Relaxed structures from a DFT study of interstitial H near the interface of amorphous Al2O3 on bixbyite In2O3(001)

They can include metastable forms and reference structures, such as a clean host or a free molecule. Learned potentials proposed many of the starting structures, and made any amorphous part.

A periodic cell (Al44HIn48O138, charge +1), relaxed in r2SCAN:
231
Lattice="10.1571 0 0 0 10.1571 0 0 0 26.5713" pbc="T T T"
O 6.549 4.002 0.141
O 1.947 4.534 0.195
O 3.856 9.425 0.361
In 2.642 7.695 0.88
In 0.072 4.945 0.992
In 0.176 9.779 1.03
In 7.884 2.663 1.131
In 5.282 5.404 1.148
In 7.573 7.711 1.121
In 2.689 2.796 1.168
In 5.272 0.532 1.261
O 9.316 1.199 2.101
O 1.167 6.389 2.117
O 6.303 9.072 2.139
O 4.173 4.021 2.188
O 3.973 6.772 2.304
O 1.677 9.09 2.359
O 8.765 4.117 2.472
O 6.741 6.287 2.487
O 9.045 8.616 2.454
O 3.677 1.321 2.633
O 6.505 1.716 2.631
O 1.388 3.586 2.652
In 7.831 0.094 3.324
In 2.63 5.227 3.282
In 0.445 7.705 3.616
In 5.492 7.725 3.626
In 4.942 2.742 3.684
In 9.992 2.654 3.659
In 2.567 0.071 3.877
In 7.782 5.205 4.019
O 3.99 8.797 4.725
O 1.426 1.662 4.815
O 6.445 3.674 4.833
O 9.086 6.777 4.79
O 6.799 9.15 4.849
O 8.774 1.256 4.865
O 3.65 4.137 4.882
O 1.724 6.344 4.867
O 9.225 4.012 5.242
O 6.296 6.44 5.216
O 1.22 9.082 5.174
O 4.347 1.522 5.481
H 5.022 1.88 6.111
In 0.164 0.478 6.228
In 7.806 2.7 6.233
In 2.61 2.779 6.218
In 5.216 4.912 6.239
In 0.141 5.586 6.22
In 7.768 7.748 6.208
In 2.647 7.772 6.207
In 5.264 9.805 6.221
O 6.303 1.355 7.14
O 1.236 4.064 7.226
O 4.089 6.452 7.19
O 9.182 9.11 7.173
O 3.639 9.198 7.526
O 1.72 1.295 7.565
O 9.114 1.717 7.644
O 6.795 4.115 7.558
O 8.728 6.349 7.553
O 1.328 6.821 7.64
O 4.017 3.666 7.653
O 6.433 8.713 7.651
In 7.758 0.163 8.414
In 2.675 5.257 8.453
In 0.489 2.7 8.788
In 5.567 2.725 8.803
In 4.854 7.783 8.782
In 9.948 7.786 8.776
In 2.679 0.179 9.104
In 7.765 5.252 9.106
O 6.79 1.295 9.921
O 4.01 1.749 9.928
O 9.112 3.674 9.874
O 6.416 6.829 9.851
O 1.334 8.77 9.88
O 8.726 9.218 9.941
O 1.709 4.133 9.987
O 3.63 6.389 9.973
O 6.365 4.078 10.315
O 9.192 6.442 10.333
O 4.087 9.166 10.306
O 1.253 1.369 10.352
In 5.188 0.546 11.333
In 7.792 2.726 11.291
In 0.14 4.895 11.321
In 5.256 5.624 11.309
In 2.678 7.84 11.313
In 7.729 7.803 11.3
In 0.121 10.006 11.317
In 2.674 2.695 11.361
O 4.131 4.056 12.177
O 6.282 9.152 12.228
O 1.236 6.451 12.342
O 9.184 1.39 12.376
O 6.417 1.834 12.618
O 6.808 6.382 12.625
O 8.757 4.138 12.658
O 4.029 6.9 12.69
O 9.099 8.779 12.653
O 1.685 9.214 12.662
O 3.62 1.331 12.847
O 1.361 3.67 12.767
In 7.674 0.156 13.43
In 2.73 5.296 13.401
In 4.93 2.779 13.849
In 0.411 7.755 13.821
In 9.988 2.757 13.944
In 5.505 7.773 13.949
In 7.885 5.336 14.181
In 2.546 0.105 14.289
O 3.875 4.324 14.831
O 8.932 7.006 14.903
O 6.977 8.988 14.875
O 4.151 9.093 15.008
O 1.069 1.461 15.108
O 6.728 3.604 15.073
O 8.683 1.155 15.196
O 5.806 1.289 15.175
O 2.118 6.328 15.242
O 6.113 6.182 15.273
O 9.365 4.195 15.378
O 1.107 8.953 15.44
Al 7.259 2.036 15.786
Al 7.996 8.108 15.942
Al 4.768 0.213 16.069
Al 10.138 0.212 16.108
Al 6.009 4.75 16.248
O 3.343 1.228 16.303
Al 3.096 4.988 16.301
O 1.642 3.933 16.456
Al 1.722 7.366 16.669
Al 1.908 2.144 16.771
Al 0.084 4.812 16.769
O 9.126 9.091 16.921
O 4.636 4.106 17.159
O 0.182 6.542 17.251
O 7.041 7.647 17.344
O 7.466 4.895 17.374
O 7.33 2.11 17.549
O 5.64 9.996 17.52
O 0.607 1.126 17.553
O 3.036 6.262 17.594
O 1.441 8.587 17.99
Al 9.844 8.138 18.337
Al 8.018 3.516 18.424
O 9.79 3.992 18.385
Al 7.462 6.328 18.384
O 2.417 2.825 18.533
Al 5.867 8.44 18.471
Al 4.143 3.233 18.602
Al 6.529 0.879 18.705
O 4.185 8.229 18.948
O 5.945 6.509 19.231
Al 0.725 0.721 19.289
Al 3.794 6.424 19.299
Al 2.577 8.77 19.3
O 5.001 1.833 19.385
O 8.771 6.973 19.422
Al 1.09 3.598 19.484
O 6.826 9.434 19.565
O 9.73 9.523 19.626
O 6.902 3.933 19.705
O 4.198 4.591 19.713
O 2.423 0.291 19.785
O 7.699 1.465 20.027
O 2.187 7.263 20.113
O 0.267 2.186 20.215
O 1.814 4.726 20.644
Al 5.896 5.29 20.6
Al 8.213 9.872 20.655
Al 3.929 1.015 20.775
Al 6.49 2.574 20.912
O 4.375 6.356 21.197
Al 8.495 6.831 21.229
Al 1.546 6.323 21.444
O 3.088 2.434 21.538
Al 3.619 4.228 21.501
Al 9.308 2.292 21.645
O 5.547 1.217 21.735
O 7.25 5.725 21.691
O 5.436 3.934 21.784
O 7.847 8.411 21.789
O 3.73 9.491 21.777
O 9.992 6.175 21.945
O 9.141 0.552 22.038
O 7.779 2.991 22.086
Al 3.994 7.732 22.211
O 0.215 3.394 22.592
O 2.353 7.303 22.749
Al 1.9 2.804 22.928
O 1.468 0.935 22.956
Al 6.899 4.232 23.073
O 2.811 4.466 23.091
Al 2.922 10.145 23.198
Al 6.916 8.308 23.34
Al 10.14 0.047 23.396
Al 9.937 4.984 23.359
Al 5.706 1.182 23.48
O 5.198 7.757 23.523
O 0.101 8.536 23.922
O 6.873 10.021 23.991
O 4.086 0.909 24.137
O 8.409 4.691 24.121
O 6.154 2.722 24.169
O 6.089 5.385 24.153
O 7.934 7.373 24.408
O 0.868 5.84 24.495
Al 1.734 7.634 24.468
O 2.506 9.283 24.626
O 1.707 2.996 24.706
O 9.476 1.002 24.796
Al 4.843 6.381 24.888
Al 2.415 4.775 25.024
Al 7.479 5.79 25.23
Al 7.898 0.331 25.382
O 3.135 6.777 25.352
Al 9.434 7.753 25.367
Al 0.455 2.171 25.602
Al 5.324 3.222 25.635
O 4.207 4.601 25.579
Al 3.213 0.411 25.749
O 6.043 6.758 26.27
O 0.861 8.027 26.291
O 8.59 9.117 26.301
O 6.923 1.156 26.529
O 4.228 1.953 26.466
O 8.786 6.317 26.506
O 1.579 1.086 26.568
O 9.584 3.171 26.558

A periodic cell (Al44HIn48O138, charge +1), relaxed in r2SCAN:
231
Lattice="10.1571 0 0 0 10.1571 0 0 0 26.5713" pbc="T T T"
O 9.587 3.17 0.001
O 6.556 4 0.132
O 1.957 4.538 0.203
O 3.862 9.414 0.341
In 2.641 7.712 0.904
In 0.082 4.944 1.006
In 7.876 2.663 1.136
In 5.275 5.381 1.148
In 7.576 7.712 1.123
In 0.193 9.787 1.058
In 2.701 2.795 1.169
In 5.263 0.53 1.252
O 9.301 1.202 2.111
O 1.168 6.4 2.129
O 6.295 9.065 2.136
O 4.187 4.002 2.223
O 3.973 6.75 2.288
O 1.697 9.12 2.405
O 8.754 4.119 2.478
O 6.74 6.282 2.485
O 9.044 8.622 2.465
O 3.645 1.316 2.553
O 6.488 1.707 2.636
O 1.379 3.593 2.646
In 7.81 0.095 3.322
In 2.633 5.214 3.284
In 9.978 2.655 3.647
In 0.462 7.728 3.628
In 5.487 7.699 3.608
In 4.902 2.668 3.734
In 2.626 0.129 3.952
In 7.776 5.216 4.017
O 3.963 8.673 4.711
O 1.34 1.678 4.824
O 6.431 3.664 4.843
O 9.087 6.795 4.8
O 8.722 1.266 4.883
O 3.641 4.118 4.904
O 1.714 6.324 4.872
O 6.77 9.155 4.851
O 9.222 4.034 5.235
O 6.304 6.434 5.228
O 1.228 9.088 5.203
O 4.128 1.329 5.321
In 5.163 9.799 6.145
In 0.13 0.472 6.208
In 2.639 2.706 6.211
In 7.83 2.758 6.224
In 5.204 4.905 6.229
In 0.145 5.581 6.217
In 2.634 7.743 6.206
In 7.753 7.766 6.202
H 5.409 1.885 6.439
O 6.102 1.509 7.029
O 1.236 4.032 7.216
O 4.097 6.442 7.203
O 9.179 9.101 7.197
O 3.61 9.177 7.532
O 1.669 1.272 7.579
O 6.786 4.12 7.58
O 8.717 6.361 7.555
O 6.407 8.827 7.635
O 9.03 1.7 7.654
O 4.006 3.658 7.665
O 1.325 6.794 7.653
In 2.669 5.237 8.449
In 7.798 0.112 8.466
In 0.476 2.692 8.776
In 4.852 7.796 8.769
In 9.958 7.762 8.785
In 5.527 2.795 8.868
In 2.659 0.167 9.102
In 7.765 5.263 9.107
O 6.768 1.305 9.85
O 6.418 6.85 9.841
O 3.995 1.745 9.94
O 9.107 3.665 9.868
O 1.329 8.756 9.89
O 1.7 4.123 9.99
O 3.631 6.384 9.972
O 8.741 9.195 9.979
O 6.377 4.098 10.347
O 9.19 6.429 10.343
O 4.077 9.164 10.306
O 1.239 1.361 10.357
In 5.173 0.534 11.332
In 7.8 2.718 11.286
In 0.14 4.883 11.324
In 5.245 5.64 11.314
In 2.676 7.827 11.313
In 7.735 7.789 11.322
In 0.133 9.995 11.343
In 2.659 2.686 11.368
O 4.126 4.053 12.17
O 6.284 9.15 12.224
O 1.234 6.441 12.344
O 9.175 1.382 12.376
O 6.409 1.826 12.588
O 6.802 6.377 12.63
O 8.753 4.129 12.66
O 4.026 6.897 12.697
O 9.104 8.771 12.675
O 1.694 9.202 12.671
O 3.617 1.324 12.849
O 1.354 3.661 12.773
In 7.667 0.15 13.436
In 2.726 5.287 13.403
In 4.929 2.775 13.842
In 0.419 7.74 13.837
In 9.983 2.749 13.953
In 5.5 7.764 13.961
In 7.882 5.327 14.186
In 2.547 0.1 14.299
O 3.868 4.312 14.828
O 8.931 6.994 14.907
O 6.977 8.976 14.876
O 4.152 9.086 15.012
O 1.067 1.454 15.11
O 6.723 3.595 15.071
O 8.681 1.149 15.195
O 5.812 1.276 15.157
O 2.114 6.326 15.24
O 6.107 6.169 15.274
O 9.36 4.187 15.382
O 1.109 8.95 15.445
Al 7.257 2.029 15.786
Al 7.999 8.1 15.946
Al 4.772 0.208 16.068
Al 10.14 0.205 16.113
O 3.346 1.225 16.296
Al 6.013 4.742 16.256
Al 3.096 4.979 16.303
O 1.639 3.928 16.453
Al 1.724 7.355 16.679
Al 1.91 2.14 16.776
Al 0.08 4.804 16.774
O 9.127 9.086 16.922
O 4.634 4.097 17.158
O 0.182 6.534 17.252
O 7.043 7.638 17.345
O 7.469 4.887 17.376
O 7.324 2.106 17.547
O 5.645 9.99 17.517
O 0.609 1.121 17.555
O 3.035 6.253 17.593
O 1.441 8.58 17.994
Al 9.844 8.135 18.344
Al 8.019 3.505 18.43
O 9.79 3.984 18.387
Al 7.466 6.32 18.389
O 2.417 2.823 18.532
Al 5.869 8.432 18.475
Al 4.144 3.231 18.607
Al 6.526 0.874 18.707
O 4.184 8.224 18.942
O 5.948 6.507 19.233
Al 0.725 0.718 19.294
Al 3.791 6.42 19.304
Al 2.579 8.767 19.305
O 4.998 1.827 19.382
O 8.774 6.97 19.424
Al 1.092 3.594 19.489
O 6.825 9.43 19.567
O 9.729 9.521 19.628
O 6.9 3.932 19.704
O 4.199 4.589 19.714
O 2.423 0.289 19.785
O 7.699 1.465 20.021
O 2.188 7.256 20.112
O 0.268 2.183 20.219
O 1.817 4.723 20.646
Al 5.897 5.291 20.605
Al 8.213 9.872 20.659
Al 3.933 1.013 20.777
Al 6.497 2.574 20.916
O 4.378 6.356 21.197
Al 8.498 6.83 21.235
Al 1.549 6.32 21.448
O 3.091 2.432 21.539
Al 3.622 4.223 21.505
O 5.554 1.214 21.733
Al 9.317 2.292 21.656
O 7.253 5.724 21.691
O 5.439 3.933 21.784
O 7.85 8.409 21.793
O 3.731 9.488 21.771
O 9.995 6.174 21.949
O 9.142 0.551 22.039
O 7.787 2.993 22.084
Al 3.999 7.729 22.218
O 0.222 3.397 22.596
O 2.354 7.304 22.747
Al 1.905 2.806 22.938
O 1.467 0.937 22.956
Al 6.904 4.229 23.078
O 2.817 4.465 23.094
Al 2.919 10.142 23.191
Al 6.922 8.306 23.348
Al 10.141 0.047 23.403
Al 9.94 4.986 23.367
Al 5.709 1.177 23.48
O 5.204 7.757 23.526
O 0.103 8.537 23.93
O 6.879 10.019 23.995
O 4.086 0.907 24.124
O 8.412 4.689 24.126
O 6.158 2.72 24.162
O 6.093 5.385 24.154
O 7.939 7.371 24.418
O 0.87 5.843 24.499
Al 1.739 7.633 24.473
O 2.506 9.281 24.619
O 1.706 3.002 24.713
O 9.474 1.009 24.795
Al 4.848 6.38 24.895
Al 2.422 4.786 25.034
Al 7.482 5.786 25.24
O 3.137 6.766 25.344
Al 7.903 0.329 25.389
Al 9.44 7.755 25.38
Al 0.456 2.172 25.608
Al 5.328 3.217 25.629
O 4.216 4.599 25.588
Al 3.212 0.411 25.742
O 6.048 6.749 26.277
O 0.871 8.032 26.302
O 8.599 9.121 26.311
O 4.23 1.951 26.443
O 6.923 1.156 26.531
O 8.793 6.317 26.515
O 1.577 1.08 26.563

A periodic cell (Al44HIn48O138, charge -1), relaxed in r2SCAN:
231
Lattice="10.1571 0 0 0 10.1571 0 0 0 26.5713" pbc="T T T"
O 6.549 4.116 0.028
O 1.988 4.514 0.281
O 3.888 9.491 0.334
In 7.906 2.729 1.046
In 2.685 7.791 0.969
In 0.115 4.978 1.103
In 0.195 9.849 1.097
In 5.312 0.606 1.206
In 7.613 7.784 1.168
In 2.747 2.798 1.28
In 5.365 5.424 1.273
O 9.301 1.266 2.083
O 1.227 6.455 2.149
O 6.299 9.133 2.127
O 4.254 4.015 2.27
O 4.022 6.792 2.331
O 6.534 1.866 2.43
O 1.722 9.185 2.414
O 8.758 4.162 2.464
O 6.809 6.347 2.522
O 9.07 8.691 2.48
O 3.686 1.323 2.563
O 1.383 3.65 2.69
In 2.696 5.24 3.338
In 7.722 0.203 3.362
In 9.958 2.685 3.671
In 5.538 7.747 3.678
In 0.475 7.771 3.655
In 4.981 2.555 3.844
In 2.636 0.174 4.015
In 7.794 5.221 4.065
H 6.1 1.063 4.602
O 4.024 8.738 4.742
O 1.286 1.719 4.833
O 6.451 3.708 4.834
O 9.132 6.784 4.806
O 6.892 9.026 4.827
O 8.741 1.274 4.877
O 3.662 4.115 4.921
O 1.757 6.365 4.887
O 1.241 9.109 5.217
O 9.205 4.024 5.269
O 6.315 6.404 5.251
O 3.894 1.32 5.388
In 5.298 10.037 6.089
In 0.129 0.496 6.224
In 2.619 2.734 6.244
In 7.741 2.678 6.218
In 5.204 4.893 6.244
In 0.17 5.587 6.212
In 7.767 7.737 6.233
In 2.695 7.804 6.215
O 6.313 1.382 7.246
O 1.239 4.064 7.24
O 4.098 6.45 7.207
O 9.188 9.116 7.201
O 3.661 9.23 7.535
O 1.663 1.287 7.612
O 6.785 4.129 7.574
O 8.747 6.348 7.57
O 6.413 8.775 7.599
O 9.082 1.733 7.655
O 3.999 3.683 7.704
O 1.344 6.832 7.651
In 7.735 0.169 8.413
In 2.677 5.263 8.445
In 4.868 7.829 8.724
In 0.47 2.7 8.778
In 5.554 2.717 8.79
In 9.955 7.792 8.763
In 2.683 0.175 9.086
In 7.758 5.25 9.094
O 6.409 6.845 9.833
O 4.004 1.744 9.947
O 9.103 3.671 9.887
O 1.325 8.771 9.899
O 6.786 1.284 9.98
O 1.702 4.141 10
O 3.631 6.404 9.973
O 8.716 9.223 9.951
O 6.36 4.078 10.325
O 9.185 6.446 10.342
O 4.087 9.166 10.324
O 1.245 1.373 10.379
In 5.187 0.543 11.334
In 7.772 2.719 11.291
In 0.13 4.89 11.306
In 5.237 5.627 11.274
In 2.681 7.838 11.299
In 7.719 7.804 11.277
In 0.114 10.005 11.309
In 2.668 2.692 11.35
O 4.132 4.048 12.176
O 6.273 9.142 12.249
O 1.226 6.44 12.345
O 9.172 1.379 12.393
O 6.792 6.381 12.612
O 6.416 1.824 12.662
O 8.744 4.129 12.651
O 4.019 6.891 12.695
O 9.087 8.776 12.655
O 1.675 9.196 12.677
O 1.35 3.659 12.769
O 3.614 1.315 12.862
In 7.669 0.138 13.437
In 2.727 5.283 13.379
In 0.394 7.748 13.804
In 9.982 2.739 13.925
In 4.912 2.751 13.863
In 5.51 7.761 13.933
In 7.861 5.324 14.153
In 2.558 0.071 14.291
O 3.812 4.264 14.819
O 8.91 6.995 14.883
O 6.971 8.976 14.902
O 4.149 9.043 15.017
O 1.056 1.42 15.093
O 6.709 3.581 15.095
O 8.673 1.134 15.216
O 5.784 1.252 15.223
O 2.119 6.299 15.246
O 9.331 4.177 15.343
O 6.096 6.16 15.263
O 1.099 8.91 15.459
Al 7.24 2.007 15.792
Al 7.996 8.086 15.96
Al 4.77 0.138 16.104
Al 10.129 0.187 16.103
O 3.334 1.164 16.285
Al 6.022 4.752 16.264
Al 3.046 4.943 16.284
O 1.594 3.88 16.423
Al 1.908 2.098 16.733
Al 0.049 4.789 16.723
Al 1.669 7.326 16.664
O 9.132 9.074 16.939
O 4.626 4.101 17.127
O 0.111 6.519 17.206
O 7.462 4.883 17.395
O 7.065 7.609 17.368
O 0.622 1.089 17.543
O 7.298 2.062 17.559
O 2.849 6.138 17.634
O 5.574 9.892 17.594
O 1.465 8.514 18.034
O 9.758 3.943 18.316
Al 7.996 3.475 18.411
Al 7.596 6.325 18.407
Al 9.868 8.142 18.371
O 2.445 2.783 18.471
Al 4.167 3.201 18.562
Al 5.851 8.293 18.587
Al 6.512 0.81 18.723
O 4.139 7.998 18.987
Al 0.757 0.714 19.282
O 5.009 1.812 19.375
Al 1.089 3.6 19.351
Al 3.335 6.217 19.4
O 6.209 6.594 19.399
Al 2.601 8.725 19.366
O 8.907 6.956 19.457
O 6.818 9.402 19.61
O 9.743 9.541 19.619
O 6.928 3.91 19.716
O 4.278 4.568 19.66
O 2.458 0.279 19.768
O 7.717 1.443 20.038
O 0.304 2.205 20.175
O 1.863 4.907 20.229
O 2.104 7.338 20.315
Al 5.947 5.321 20.595
Al 8.238 9.836 20.672
Al 3.942 1.02 20.777
Al 6.503 2.571 20.919
O 4.295 6.269 21.218
Al 8.579 6.786 21.263
Al 3.712 4.249 21.427
O 3.116 2.49 21.508
Al 9.283 2.276 21.581
O 5.548 1.23 21.732
O 7.317 5.681 21.727
Al 1.665 6.17 21.652
O 5.462 3.952 21.782
O 7.911 8.37 21.805
O 3.746 9.503 21.768
O 9.186 0.543 22.021
O 10.056 6.116 22.015
O 7.776 2.964 22.098
Al 3.995 7.726 22.201
O 0.163 3.396 22.521
O 2.501 4.688 22.669
Al 1.847 2.869 22.817
O 1.512 0.98 22.926
O 2.405 7.363 22.873
Al 6.944 4.254 23.086
Al 2.95 0.001 23.204
Al 0.03 0.079 23.403
Al 9.956 4.959 23.424
Al 6.959 8.284 23.355
Al 5.752 1.189 23.481
O 5.224 7.764 23.491
O 0.107 8.572 23.955
O 6.934 10.025 23.952
O 4.131 0.917 24.123
O 6.159 2.756 24.128
O 6.124 5.423 24.149
O 8.428 4.672 24.177
O 7.95 7.362 24.455
O 1.703 3.153 24.597
O 0.871 5.865 24.568
Al 1.758 7.718 24.56
O 2.486 9.375 24.658
O 9.53 1.069 24.775
Al 4.839 6.378 24.901
Al 2.346 4.88 25.174
Al 7.957 0.36 25.35
O 4.125 4.604 25.295
Al 7.469 5.763 25.312
Al 9.444 7.773 25.411
O 3.141 6.826 25.453
Al 0.512 2.262 25.58
Al 5.294 3.295 25.558
Al 3.233 0.495 25.755
O 6.012 6.752 26.301
O 0.885 8.076 26.324
O 8.617 9.166 26.306
O 6.943 1.226 26.414
O 4.236 2.044 26.42
O 1.617 1.185 26.54
O 9.631 3.263 26.529
O 8.797 6.352 26.563

A periodic cell (Al44HIn48O138, charge -1), relaxed in r2SCAN:
231
Lattice="10.1571 0 0 0 10.1571 0 0 0 26.5713" pbc="T T T"
O 6.493 4.046 0.103
O 1.953 4.513 0.254
O 3.874 9.475 0.327
In 2.671 7.777 0.954
In 7.876 2.703 1.115
In 0.084 4.965 1.091
In 7.604 7.753 1.147
In 0.207 9.837 1.06
In 5.284 0.576 1.239
In 2.704 2.796 1.236
In 5.353 5.437 1.265
O 9.309 1.249 2.046
O 1.203 6.448 2.132
O 6.304 9.098 2.095
O 4.199 4.037 2.223
O 4.005 6.793 2.326
O 1.722 9.177 2.388
O 3.651 1.341 2.525
O 8.733 4.152 2.475
O 6.795 6.335 2.523
O 9.078 8.663 2.454
O 6.495 1.75 2.603
O 1.365 3.653 2.67
In 7.821 0.128 3.305
In 2.657 5.254 3.332
In 9.979 2.702 3.691
In 0.479 7.769 3.656
In 5.512 7.754 3.676
In 4.908 2.676 3.768
In 2.66 0.16 3.994
In 7.784 5.227 4.091
O 8.766 1.316 4.79
O 1.348 1.718 4.842
O 6.433 3.665 4.832
O 9.104 6.826 4.802
O 3.991 8.719 4.761
O 6.76 9.154 4.782
O 3.659 4.143 4.907
O 1.717 6.36 4.883
O 4.086 1.321 5.246
O 6.334 6.439 5.247
O 1.248 9.129 5.175
O 9.179 4.034 5.276
In 0.123 0.499 6.23
In 7.717 2.632 6.246
In 2.692 2.701 6.238
In 0.138 5.583 6.237
In 2.653 7.793 6.223
In 7.796 7.841 6.222
In 5.249 9.979 6.221
In 5.225 4.911 6.256
H 7.741 0.195 6.443
O 6.098 1.487 7.245
O 1.262 4.049 7.203
O 4.089 6.45 7.193
O 9.391 9.008 7.214
O 3.627 9.213 7.548
O 1.719 1.287 7.59
O 6.788 4.141 7.569
O 8.727 6.353 7.563
O 6.38 8.7 7.628
O 9.134 1.786 7.65
O 3.99 3.701 7.691
O 1.354 6.794 7.664
In 7.741 0.175 8.34
In 2.673 5.25 8.438
In 4.844 7.783 8.749
In 0.503 2.725 8.765
In 5.522 2.749 8.822
In 9.977 7.755 8.796
In 2.671 0.17 9.106
In 7.761 5.251 9.088
O 6.801 1.274 9.945
O 9.111 3.679 9.89
O 6.403 6.822 9.855
O 1.332 8.76 9.925
O 8.696 9.232 9.927
O 3.993 1.743 9.97
O 1.707 4.138 10.006
O 3.624 6.386 9.984
O 6.362 4.072 10.335
O 4.086 9.158 10.325
O 1.236 1.37 10.368
O 9.183 6.443 10.358
In 5.202 0.537 11.314
In 7.784 2.701 11.271
In 0.127 4.883 11.314
In 5.242 5.617 11.292
In 2.683 7.833 11.316
In 7.708 7.814 11.264
In 0.095 10.002 11.292
In 2.657 2.68 11.366
O 4.128 4.042 12.183
O 6.265 9.139 12.254
O 9.174 1.373 12.396
O 1.224 6.433 12.355
O 6.418 1.819 12.648
O 6.794 6.385 12.621
O 9.076 8.774 12.647
O 8.74 4.117 12.655
O 4.018 6.884 12.705
O 1.663 9.197 12.682
O 1.348 3.654 12.778
O 3.612 1.309 12.87
In 7.664 0.136 13.435
In 2.724 5.276 13.386
In 0.383 7.752 13.796
In 4.915 2.745 13.856
In 9.975 2.733 13.928
In 5.511 7.759 13.936
In 7.862 5.322 14.151
In 2.556 0.067 14.289
O 3.819 4.262 14.825
O 8.911 6.993 14.888
O 6.97 8.977 14.905
O 4.145 9.038 15.023
O 1.056 1.416 15.097
O 6.71 3.577 15.093
O 8.672 1.13 15.218
O 5.785 1.249 15.22
O 6.099 6.16 15.269
O 2.122 6.29 15.254
O 9.33 4.174 15.35
O 1.095 8.902 15.461
Al 7.24 2.005 15.791
Al 7.992 8.083 15.96
Al 4.768 0.137 16.102
Al 10.127 0.181 16.103
O 3.335 1.164 16.294
Al 6.016 4.746 16.258
Al 3.047 4.942 16.287
O 1.595 3.877 16.431
Al 1.906 2.093 16.732
Al 0.051 4.787 16.726
Al 1.667 7.328 16.659
O 9.129 9.069 16.941
O 4.626 4.097 17.131
O 0.113 6.518 17.213
O 7.454 4.88 17.396
O 7.059 7.609 17.37
O 0.618 1.085 17.543
O 7.297 2.06 17.56
O 2.853 6.137 17.639
O 5.571 9.893 17.595
O 1.462 8.515 18.032
O 9.756 3.944 18.322
Al 7.993 3.476 18.41
Al 7.586 6.322 18.406
Al 9.865 8.132 18.368
O 2.443 2.776 18.478
Al 4.163 3.197 18.561
Al 5.848 8.295 18.585
Al 6.512 0.81 18.719
O 4.138 8.001 18.993
Al 0.753 0.704 19.277
O 5.01 1.813 19.382
Al 1.086 3.59 19.354
Al 3.352 6.222 19.397
O 6.2 6.59 19.402
Al 2.595 8.719 19.362
O 8.896 6.951 19.456
O 6.814 9.403 19.609
O 9.74 9.532 19.62
O 6.925 3.905 19.72
O 4.278 4.563 19.66
O 2.454 0.273 19.77
O 7.716 1.441 20.041
O 0.297 2.192 20.171
O 1.868 4.883 20.252
O 2.099 7.325 20.303
Al 5.939 5.311 20.596
Al 8.233 9.83 20.667
Al 3.933 1.015 20.774
Al 6.488 2.563 20.914
O 4.286 6.265 21.217
Al 8.563 6.782 21.26
Al 3.691 4.244 21.423
O 3.102 2.48 21.51
Al 9.261 2.267 21.562
Al 1.656 6.166 21.643
O 5.538 1.221 21.733
O 7.306 5.674 21.731
O 5.447 3.942 21.786
O 7.896 8.369 21.802
O 3.737 9.498 21.768
O 9.168 0.538 22.02
O 10.047 6.115 22.004
O 7.757 2.949 22.102
Al 3.987 7.722 22.197
O 0.147 3.392 22.498
O 2.494 4.681 22.688
Al 1.826 2.86 22.812
O 1.491 0.976 22.931
O 2.395 7.357 22.861
Al 6.934 4.236 23.085
Al 2.932 -0.001 23.197
Al 6.943 8.294 23.349
Al 0.006 0.082 23.403
Al 9.95 4.953 23.406
Al 5.734 1.188 23.48
O 5.218 7.748 23.487
O 0.103 8.575 23.944
O 6.907 10.025 23.976
O 4.109 0.923 24.114
O 6.161 2.737 24.154
O 8.425 4.667 24.168
O 6.119 5.399 24.156
O 7.947 7.366 24.432
Al 1.751 7.711 24.544
O 1.659 3.154 24.588
O 0.853 5.873 24.553
O 2.487 9.361 24.65
O 9.496 1.067 24.777
Al 4.828 6.357 24.891
Al 2.328 4.875 25.146
O 4.109 4.585 25.29
Al 7.479 5.786 25.273
Al 7.93 0.362 25.376
O 3.133 6.812 25.438
Al 9.442 7.773 25.392
Al 0.472 2.265 25.576
Al 5.274 3.276 25.574
Al 3.227 0.484 25.746
O 6.016 6.733 26.282
O 0.878 8.07 26.308
O 8.609 9.152 26.295
O 4.223 2.018 26.421
O 1.6 1.181 26.514
O 6.937 1.198 26.495
O 9.588 3.248 26.542
O 8.789 6.343 26.539
